amorphous Al2O3 with 7.2 OH per nm², surface O atom (bonded to 3 Al, and to Hf of the adsorbate; 1.9 Å below the adsorbate-free surface's top heavy atom) beside intact adsorbed Hf(OiPr)4, coverage 0.45 per nm² by PBEsol ΔSCF on r2SCAN+rVV10 geometries (remark: its lab check passed, but had no case like this; one small patch, and a learned potential made the glass; the surface is metastable, as it has a lower form) → BE(O 1s) relative to E_vac of the surface prior to adsorption (single-line experimental calibration) 535.81 eV, O 1s chemical shift referenced to the substrate's own O 1s line -0.23 eV